At the DFT-LDA level, the (001) facet of Mo4Nb3 (space group C2/m) (14.2 Å film) shows a work function Φ of 3.36 eV.